| Compound | Symmetry | Case | Theory | N(E) within ~0.4 eV of EF [states/eV per atom] |
|---|---|---|---|---|
| Ga₂NAs | Pm | in the unit cell of Ga₂NP | DFT (PBEsol) | 0.086 |